Formula & Symmetry & Theory & ΔE$_{mix}$ vs. Cc BeSnPBi and Cc BeSnPSb [meV/atom] \\
\hline
Be$_{2}$Sn$_{2}$P$_{2}$BiSb & P1 & HSE06 hybrid DFT & 1.166 \\